DFT results

Within r2SCAN, YPtGe (Pnma) is found to have an E$_f$ of -1.2 eV atom⁻¹.
CaPd$_2$In$_2$ (P2$_1$/m) was studied in r2SCAN, where its elastic tensor component C$_{11}$ equals 160 GPa, its elastic tensor component C$_{12}$ equals 62.7 GPa, its elastic tensor component C$_{13}$ equals 56.4 GPa, its elastic tensor component C$_{22}$ equals 124 GPa, its elastic tensor component C$_{23}$ equals 50.7 GPa and its elastic tensor component C$_{33}$ equals 95.0 GPa.
Ag$_2$Cd$_3$P$_{10}$ (R3m) was studied in r2SCAN, where its electron effective mass equals 0.27 mₑ.
Within r2SCAN+rVV10, La5In2Bi2 (Cmce) is found to have an unscreened plasma frequency of 1.12 eV, a root mean square (RMS) electron velocity on the Fermi surface of 1.55 ×10⁵ m/s, a resistivity–mean free path product (ρλ) of 66.8 ×10⁻¹⁶ Ω m², a minimum plasma frequency of 1.01 eV, an ω$_p$,max of 1.21 eV and a product of resistivity and electron mean free path along the most favourable axis of 58.9 ×10⁻¹⁶ Ω m².
Within r2SCAN, Cs$_2$Rb$_4$Zn$_2$O$_5$ (C2/m) is found to have a formation energy relative to the convex hull of 0.0 meV/atom, an E$_{coh}$ of 3.03 eV atom⁻¹ and a density of 4.55 g cm⁻³.
CaIn(BO$_3$)$_2$ (R$\bar{3}$) was studied in r2SCAN, where its rigidity modulus equals 46.6 GPa, its Young's modulus E equals 123 GPa, its negative ratio of transverse to axial strain equals 0.32, its density equals 3.92 g cm⁻³, its bulk modulus −V(∂P/∂V) equals 106 GPa and its universal elastic anisotropy index equals 1.2.
NiMn$_3$Cr$_8$S$_{16}$ (R3m) was studied in r2SCAN, where its m(Ni) equals -1.35 Bohr magnetons.
KTlGeTe$_2$S (C2/m) was studied in r2SCAN+rVV10, where its principal EFG component V$_{zz}$ at the K site equals 1.23 ×10²¹ V/m², its asymmetry parameter η of the K EFG tensor equals 0.34, its modulus of the potassium nuclear quadrupole coupling e²Qq/h equals 1.80 MHz, its highest K NQR frequency equals 0.914 MHz, its principal EFG component V$_{zz}$ at the Tl site equals 5.05 ×10²¹ V/m² and its asymmetry parameter η of the Tl EFG tensor equals 0.93.